LAK gives the (110) surface of Pb2SSe (space group I41/amd) (4.2 Å film) (remark: doubtful: it includes the strain energy of another functional's geometry) a specific surface energy of 0.20 J m⁻².

DFT (r2SCAN) gives the (001) facet of Au6Ag5In (space group Immm) (6.1 Å slab) a specific surface energy of 1.08 J m⁻².

DFT (PBEsol) predicts that the (001) facet of TiTa (space group P4/nmm) (6.4 Å slab) has a specific surface energy of 1.65 J m⁻².

DFT (PBEsol) gives the (001) surface of Ag8Al (space group I4/mmm) (6.1 Å film) a specific surface energy of 1.14 J m⁻².

HSE12s+SOC predicts that the (11-20) surface of LuPtP (space group P-6m2) (4.1 Å film) (remark: doubtful: it includes the strain energy of another functional's geometry) has a specific surface energy of 1.57 J m⁻².

PET-MAD-S 1.6 (machine-learned potential) gives the (100) surface of Zn7Al (space group I4/mmm) (9.7 Å film) a specific surface energy of 1.07 J m⁻².

PET-OMat-S (machine-learned potential) predicts that the (100) facet of stannite-type Cu2HgGeS4 (13.6 Å slab) has a specific surface energy of 0.49 J m⁻².

DFT (r2SCAN) predicts that the (110) facet of SrAgO2 (space group C2/m) (14.3 Å slab) has a specific surface energy of 1.43 J m⁻².

hybrid DFT (HSE06) gives the (100) surface of InGaPAs (space group Pmm2) (10.1 Å film) a specific surface energy of 0.62 J m⁻².

DFT (r2SCAN) gives the (110) facet of ordered InP0.5Sb0.5 (space group Amm2) (6.4 Å slab) a specific surface energy of 0.35 J m⁻².

DFT (PBEsol) gives the (010) surface of K2N2Cl (space group C2/m) (8.4 Å film) a specific surface energy of 0.24 J m⁻².

PET-OMAD-S (machine-learned potential) gives the (001) surface of KCN (space group Pmmn) (15.8 Å film) a specific surface energy of 0.29 J m⁻².

DFT (r2SCAN) predicts that the (110) surface of zinc-blende BePo (space group F-43m) (8.2 Å film) has a specific surface energy of 0.35 J m⁻².

hybrid DFT (HSE06) predicts that the (100) facet of CuTa2O6 (space group P-1) (14.6 Å slab) (remark: not the ground state) has a specific surface energy of 0.84 J m⁻².

DFT (r2SCAN) predicts that the (11-20) surface of CaAg2Se2 (space group P-3m1) (6.4 Å film) has a specific surface energy of 0.60 J m⁻².

hybrid DFT (HSE06) gives the (100) facet of CaPdBi (space group Pnma) (7.4 Å slab) (remark: doubtful: it includes the strain energy of another functional's geometry) a specific surface energy of 0.86 J m⁻².

r²SCAN+SOC gives the (001) facet of SrRu2Ge2 (space group Fddd) (9.7 Å slab) a specific surface energy of 2.14 J m⁻².

PET-OMAD-S (machine-learned potential) predicts that the (001) facet of Nb2VAu2 (space group I4/mmm) (7.6 Å slab) has a specific surface energy of 1.47 J m⁻².

DFT (r2SCAN) predicts that the (001) surface of K2Ag2GeS4 (space group Fddd) (10.4 Å film) has a specific surface energy of 0.23 J m⁻².

r²SCAN+D3(BJ) predicts that the (010) facet of VMo2 (space group Cmcm) (13.0 Å slab) has a specific surface energy of 3.64 J m⁻².

r²SCAN+D3(BJ)+SOC predicts that the (10-10) facet of HgBi2 (space group P-3m1) (7.8 Å slab) has a specific surface energy of 0.43 J m⁻².

DFT (r2SCAN) gives the (110) surface of ZrAu2 (space group I4/mmm) (5.0 Å film) a specific surface energy of 1.15 J m⁻².

hybrid DFT (HSE06) gives the (001) facet of InNbO4 (space group C2/m) (13.3 Å slab) a specific surface energy of 0.89 J m⁻².

MS-PBEl predicts that the (10-10) surface of Mg3PdAl3Ge2 (space group P-62m) (5.8 Å film) (remark: doubtful: it includes the strain energy of another functional's geometry) has a specific surface energy of 0.99 J m⁻².